{"compound": "Cl on O's site in amorphous InGaZnO4 (cooled at 3 K/ps)", "system": "at an O site originally bonded to Ga at 1.84 Å, In at 2.06 Å, In at 2.12 Å", "method": "DD-PBE0", "remark": "a learned potential made the glass; not checked against measurements; one site in one model", "reaction energy for filling the oxygen vacancy with ½Cl2 (charge state 0 → +1, Fermi level at the CBM, negative if favorable) [eV]": -0.93, "reaction energy for filling the oxygen vacancy with ½Cl2 (charge state +2 → +1, Fermi level at the CBM, negative if favorable) [eV]": -1.87}